1. Ru₂NiPtSi₂ [P4/mmm, no. 123]: LAK N(E) within ~0.2 eV of EF 0.712 states/eV per atom
2. RaSnCl₆ [R3̄, no. 148]: PBEsol average electron effective mass 0.61 m_0